Calculated properties

At the r2SCAN level, the (0001) surface of Hg3Nb13N12 (P-6m2) shows a surface energy of 0.3 J/m².

At the r2SCAN+rVV10 level, K2Hf3Pd9As3P4 (No. 11) shows a volume of 17 Å³ per atom.

According to r2SCAN+rVV10, Rb2Co3Ga13 (No. 63) has a density of 6.16 g/cm³, an energy above competing phases of 56 meV/atom, a cohesive energy of 3.28 eV/atom and a states at Fermi level of 0.26 per eV per atom.

At the r2SCAN level, LiMgAlO3 (No. 151) shows a volume of 8 Å³ per atom.

According to r2SCAN, a (100) slab of V48Ga15BC15O (No. 1) has a surface energy of 2.6 J/m².

According to r2SCAN, Mn5Fe3As4 (No. 111) has a shear modulus of 52 GPa and a Young's modulus of 132 GPa.

At the r2SCANh level, KMo2O5 (No. 71) shows a density of 4.62 g/cm³ and an energy above competing phases of 205 meV/atom.

According to HSE06, In15RhO24 (No. 5) has a net magnetic moment of 0.0 μB per atom.